Formula  Space group  Theory  Shear modulus (Hill average) [GPa]  Young's modulus (Hill average) [GPa]  Elastic constant C11 [GPa]  Elastic constant C12 [GPa]  Elastic constant C13 [GPa]
Ta2W2O11  R-3m  rVV10  25.55  66.32  151.8  76.96  32.17